{"formula": "amorphous In-Ga-Zn-O (In:Ga:Zn = 3:1:2)", "case": "Ga atom (bonded to 4 O; to 5 O without the defect; 3.46 Å from the defect) at interstitial H (charge +1; as a hydroxyl; nearest metals Zn at 2.5 Å, In at 2.5 Å, Zn at 2.7 Å, In at 2.8 Å and Ga at 3.5 Å)", "xc": "HSE06 on r2SCAN geometries", "remark": "such values missed their lab check; a learned potential made the glass; includes a lasting rearrangement of the glass", "quadrupole interaction constant C_Q of the ⁷¹Ga nucleus [MHz]": -13.8}
{"formula": "otherwise H-covered 4H-SiC(000-1)", "case": "reaction N2(g) → N2* (addition to dangling bonds; one N atom bonds to each site) at two neighbouring top atoms (bare C and bare C), 0.98 nm² cell", "xc": "RPBE//r2SCAN+rVV10", "remark": "r2SCAN+rVV10 missed its lab check on barriers; a spin crossing wasn't calculated; its electronic state is in doubt", "forward reaction barrier from the adsorbed state [eV]": 0.76, "TS energy vs. separated reactants [eV]": 0.84, "reverse barrier from an intermediate [eV]": 0.75, "effective energy barrier (largest climb from any state to any later state on the path) [eV]": 0.84}
{"formula": "α-cristobalite SiO2(101) with 4.9 single silanols per nm²", "case": "etch step (*O)3Si(CH3) + HF(g) → (*O)3SiF + CH4(g) (HF replacing CH3), 1.63 nm² cell", "xc": "transition-state theory on r2SCAN+rVV10", "remark": "this method missed its lab check on barriers", "common logarithm of the rate in s⁻¹ per empty site for crossing the barrier from the gas at 1 Torr and 25 °C": -22.0, "common logarithm of the rate in s⁻¹ per empty site for crossing the barrier from the gas at 1 Torr and 250 °C": -11.6, "common logarithm of the rate in s⁻¹ per empty site for crossing the barrier from the gas at 1 Torr and 600 °C": -6.0, "common logarithm of the rate coefficient in s⁻¹ for crossing the barrier from the adsorbed state at 25 °C": -21.5, "common logarithm of the rate coefficient in s⁻¹ for crossing the barrier from the adsorbed state at 250 °C": -6.9, "common logarithm of the rate coefficient in s⁻¹ for crossing the barrier from the adsorbed state at 600 °C": 0.9}
{"formula": "gas-phase dissociative ionization e⁻ + In(EtCp)Me → InMe⁺ + EtCp + 2 e⁻", "xc": "B2GP-PLYP-D3(BJ)//ωB97X-D3(BJ)", "remark": "not checked against measurements", "thermochemical threshold at 0 K [eV]": 8.54}
{"formula": "AlN", "case": "S–vacancy pair moving on the N sublattice, path: the lowest for long-range travel within one plane, charge +2", "xc": "r²SCAN", "remark": "the pair may not be bound; a doubtful electronic state; not checked against measurements", "migration energy barrier [eV]": 4.68}
{"formula": "Si(100)-(2×1), with one NH2 and one H on each dimer, and every NH2 on the same side of the row", "case": "gain peak (mostly the symmetric N-H stretch of NH2 bonded to Si) in the infrared difference spectrum (after less before, reacting groups only, field normal to the surface, 20 cm-1 line width) of the step N-H* + HfCl4 → N-HfCl3* + HCl, 1.2 nm² cell", "xc": "r2SCAN+rVV10", "remark": "not checked against measurements; this method's intensities are noisy on Si and Ge, and weak ones by twofold or more; the product may have lower forms", "ΔI_IR gained per cell (equal-height single line) [km/mol]": 1.2}
{"formula": "monoclinic HfO2", "sg": "P2_1/c, No. 14", "case": "Ni_Hf defect, charge -2, spin 1, about C1 symmetry, nucleus: O with 1 Ni at 1.97 Å and 2 Hf at 1.97 to 2.06 Å, 1.97 Å from the atom with the most spin", "xc": "HSE06", "integrated p spin density inside the atomic PAW sphere [electrons]": 0.039}
{"formula": "the gas-phase dissociation CH3CHFCH3⁺ → CH3CHF + CH3⁺", "case": "parent molecule: 2-fluoropropane", "xc": "ωB97M-V//ωB97X-D3(BJ)", "remark": "not checked against measurements", "ΔE_diss(0 K) [eV]": 2.86}
{"formula": "hydroxylated α-Al2O3(0001), with 15.3 bridging OH per nm²", "case": "band of the O-H stretch of hydrogen-bonded OH bonded to two Al (the 3rd highest in wavenumber of 3 such; one mode per cell) at the reacting site after the step O-H* + MoF6 → O-MoF5* + HF, 1.4 nm² cell", "xc": "rev-vdW-DF2", "remark": "not checked against measurements; the product may have lower forms", "IR band intensity per simulation cell (electric field along the surface normal) [km/mol]": 6.3}
{"formula": "gaseous Hf(OEt)", "case": "name: ethoxohafnium", "xc": "B2GP-PLYP-D3(BJ)//ωB97X-D3(BJ)", "remark": "not checked against measurements", "vertical ionization potential [eV]": 6.17, "ionization energy (adiabatic) [eV]": 5.93}
{"formula": "CH2C(C)CC/Ru(0001)", "xc": "rev-vdW-DF2", "minimum bond length from adsorbed-species carbon to surface ruthenium [Å]": 1.95, "d_max(C-C) within the adsorbate [Å]": 1.46, "carbon–hydrogen bond length in the adsorbate [Å]": 1.09}
{"formula": "decomposition of chemisorbed or physisorbed CH2N to surface-bound HCN and H on Al/Sc-terminated Al3Sc(111)", "xc": "rev-vdW-DF2", "remark": "not checked against measurements", "reaction energy relative to isolated adsorbed species, without coadsorbate interactions [eV]": 0.25}